First-principles data

the H-transfer step from adsorbed HCOO to the Rh(100) surface, HCOO* → CO2* + H* was studied in optB88-vdW//rev-vdW-DF2 (remark: not checked against measurements), where its reaction energy (each species adsorbed separately) equals 0.11 eV.

Co on Ga's site in wurtzite GaN (P63mc) (charge +1, spin 5/2, about C3v symmetry, nucleus: Co with 4 N at 1.90 to 1.91 Å, part of the defect and with the most spin) was studied in DD-PBE0 on HSE06 geometries (remark: not checked against measurements), where its quadrupole coupling eQVzz/h of ⁵⁹Co equals 4.30 MHz.

Within r²SCAN+rVV10, the reaction O-Sc(C5H5)2* + O3 → O-Sc(C5H5)(C5H5O3)* (oxidant's insertion; following O-H* + ScCp3 → O-Sc(C5H5)2* + CpH; the grafted Sc is bonded to one O and one OH of the surface) on alpha-cristobalite SiO2 (101) surface, single silanol coverage 4.9 /nm² (1.63 nm² surface cell) is found to have a length of the new C-O bond in the product (shorter of two) of 1.45 Å and a length of the new C-O bond in the product (longer of two) of 1.46 Å.

Within r²SCAN with HSE06 band edges, a Br(S) center in sphalerite (ZnS) (best-case growth conditions for incorporation, μ_Br = -1.57 eV and μ_S = -1.97 eV with the elemental standard states as zero) (remark: not checked against measurements) is found to have a formation energy with Fermi level at valence band top (charge +1) of -1.44 eV, a formation energy with Fermi level at valence band top (charge -1) of 5.73 eV and a formation energy with Fermi level in mid gap of 0.25 eV.

HfC (hafnium carbide) (Fm-3m) (under [110] uniaxial tensile stress) was studied in r²SCAN (remark: past the first instability in r2SCAN), where its lowest phonon frequency (over a small supercell's wavevectors without the translations, negative if imaginary, at 17.5% tensile strain) equals -3.30 THz, its lowest phonon frequency (over a small supercell's wavevectors without the translations, negative if imaginary, at 20% tensile strain) equals -6.24 THz and its lowest phonon frequency (over a small supercell's wavevectors without the translations, negative if imaginary, at 22.5% tensile strain) equals -7.95 THz.

Within harmonic transition-state theory on RPBE//rev-vdW-DF2, the Cl-transfer step from adsorbed SiCl3CH3 to the Co(0001) surface, SiCl3CH3* → SiCl2CH3* + Cl* (remark: further bonds break past the saddle; the reactant is unbound in this method, so this means little) is found to have a log10 of the forward rate constant in s⁻¹ (200 °C) of 1.9, a log10 of the forward rate constant in s⁻¹ (300 °C) of 3.8 and a log10 of the forward rate constant in s⁻¹ (400 °C) of 5.0.

Within harmonic transition-state theory on rev-vdW-DF2, the reaction Ru(Me-amd)2(CO)2* → Ru(CH3NC(CH3)NCH2)(Me-amd)(CO)2* + H* on Al/Ru-terminated RuAl(110) (Me-amd: N,N'-dimethylacetamidinate) (remark: this method missed its lab check on barriers) is found to have a log10 of the forward rate constant in s⁻¹ (200 °C) of 10.9, a log10 of the forward rate constant in s⁻¹ (300 °C) of 11.3, a log10 of the forward rate constant in s⁻¹ (400 °C) of 11.5, a log10 of the backward rate constant in s⁻¹ (300 °C, per site at unit coverages) of 2.4 and a log10 of the reaction probability per collision from the gas (300 °C) of 0.0.

The reaction Si-C + HBr → Si-Br + H-C of one molecule with one Si-C bond in a-SiC:H with 42 at.% H (modeled as Si40C44H60) (one representative 1.92 Å Si–C bond, attacked Si bonded to 4 C, leaving C bonded to 2 H and 2 Si at 103°, 109° and 120° to the bond, product state) was studied in r²SCAN+rVV10 (remark: the glass is a bond-switching model), where its distance from the attacked Si to the leaving C equals 3.61 Å, its distance from the attacked Si to the molecule's Br equals 2.33 Å, its distance from the molecule's Br to the transferred H equals 2.60 Å and its distance from the leaving C to the transferred H equals 1.08 Å.